compound; space group; case; functional; remark; result; measured
Pd2Al; I4/mmm; -; DFT-r2SCAN; -; resistivity ρ at 300 K 5 μΩ·cm; -
Ag3AsO4; P-43n; -; DFT (LDA); -; E_form -0.8 eV per atom; formation enthalpy -634.29 kJ/mol (298.15 K)
SrPtZn2Ga; Imm2; -; DFT-PBEsol; -; "DOS within ~0.2 eV of EF 0.452 states/eV per atom; Voigt–Reuss–Hill shear modulus 24.80 GPa; Young's modulus E in the Hill approximation 66.81 GPa; unscreened plasma energy averaged over polarisation directions 5.342 eV; bulk resistivity × MFP, directional mean 12.61 10⁻¹⁶ Ω m²; Hill-averaged Poisson ratio 0.347"; -
TiNbVW; F-43m; -; DFT-PBEsol; -; elastic Debye temperature θD 302.8 K; -
BaRu2GeP; I4mm; -; DFT-PBEsol; -; V/N 20 A^3/atom; -
Rb2PtSe2; Immm; +3.6% biaxial strain in the (100) plane, other dimensions held; DFT-r2SCAN; -; "average nearest-neighbor distance ⟨dNN⟩ 2.930 Å; shortest Pt–X distance (X in the first shell) 2.506 Å; largest Pt–ligand distance in the first coordination shell 2.506 Å"; -
MgRh5; R32; +2.4% biaxial strain in the (0001) plane; DFT-HSE06; -; "DOS within ~0.2 eV of EF 0.926 states/eV per atom; energy difference ΔE with respect to the unstrained lattice 17.17 meV atom⁻¹; average in-plane stress (σxx + σyy)/2 (tensile > 0) 8.404 GPa"; -
ZrAlSe; P4/nmm; -; DFT-PBEsol; -; "unit-cell parameter a 3.679 Å; c-axis lattice parameter 8.535 Å; ρ_calc 5.669 g/cc; average nearest-neighbor distance ⟨dNN⟩ 2.698 Å"; -
Ge3As4; I-43d; on the lattice of Zr3As4; DFT-r2SCAN; doubtful: two programs disagree under PBEsol; average nearest-neighbor distance ⟨dNN⟩ 2.411 Å; -
HfTaTi2N4; Cmmm; -; PET-OMAD-S (machine-learned potential); -; V/N 10 A^3/atom; -
In3AlP2As2; Amm2; -; DFT-PBEsol; -; V/N 25 A^3/atom; -
Sr2IrO3; Immm; on the lattice of Ba2IrO3; DFT-r2SCAN; -; "average nearest-neighbor distance ⟨dNN⟩ 2.220 Å; average of the 7 shortest interatomic distances from the Sr site 2.776 Å"; -